Computed values

## Mg4GeSiO8 (P3m1, trigonal), +0.75% biaxial strain in the (10-10) plane
DFT (PBEsol) results
calculated minimum direct energy gap: 3.833 eV